We ran transition-state theory on optB88-vdW//r2SCAN+rVV10 (no better than guessing on published processes) on the initial uptake of RuO4 with no inhibitor on bare Cu(100) versus amorphous SiO2 with 4.1 OH per nm² (precursor at 10 Pa) (remark: r2SCAN+rVV10 missed its lab check on sticking probabilities; first steps on ideal surfaces, not a film's selectivity; one patch of a glass that a learned potential made; the limits are for a further step that takes 1 s or no time; the slab has a lower form; this approach missed its lab check on selectivity; uptake on Cu(100) may be too high) and found that its lower bound on the uptake rate on Cu(100) relative to that on SiO2 at 150 °C, as log10 is 10.1, its lower bound on the uptake rate on Cu(100) relative to that on SiO2 at 250 °C, as log10 is 9.0, its lower bound on the uptake rate on Cu(100) relative to that on SiO2 at 350 °C, as log10 is 8.2, its upper bound on log10 of the uptake-rate ratio, Cu(100) to SiO2, at 150 °C is 22.2, its upper bound on log10 of the uptake-rate ratio, Cu(100) to SiO2, at 250 °C is 21.1 and its upper bound on log10 of the uptake-rate ratio, Cu(100) to SiO2, at 350 °C is 20.3.